Computed values

Compound; Space group; Theory; Lightness (L*); CIELAB a*; b* value; CIELAB chroma C*
LiSbPo2; C2/c, monoclinic; r²SCAN+rVV10; 86; -3; 2; 4